Calculated properties

α-cristobalite SiO2(101) surface with 2.4 trimethylsiloxy and 2.4 OH groups per nm², band of the symmetric Si-C stretch of CH3 bonded to Si (mixed with the symmetric Si-O stretch of O bonded to two Si; 4 modes per cell), cell area 1.6 nm² by r²SCAN+rVV10 (remark: such values missed their lab check in r2SCAN+rVV10; one of several forms of this termination; less sure, as it couples to atoms that were held) => mean harmonic wavenumber weighted by IR intensity 603 cm-1, harmonic frequency ω of the deuterated analog (D for H) 547 cm-1
Si(110) surface with all other sites capped by H, band of the bend of SiH bonded to three Si (8 modes per cell) beside the reacting site before the step GeCl4(g) → GeCl3* + Cl* (at two bonded surface atoms (bare Si and bare Si)), cell area 1.3 nm² by rev-vdW-DF2 => mean harmonic wavenumber weighted by IR intensity 603 cm-1